Crystal; System; Functional; Remark; Largest energy rise from any state to any later state along the reaction coordinate, including product desorption [eV]
amorphous SiO2 surface with 4.1 OH groups per square nanometer; "reaction O-H* + O-Pd(acac)* → (O)2Pd* + Hacac (later ligand exchange; following O-H* + Pd(acac)2 → O-Pd(acac)* + Hacac; the grafted Pd is bonded to one O and one OH of the surface), 1.45 nm² cell"; HSE06-D3(BJ)//r²SCAN+rVV10; "r2SCAN+rVV10 missed its lab check on barriers; may be largely strain; one patch of a glass that a learned potential made; the path ends above the lowest product, and the step's own rise may be far lower"; 3.57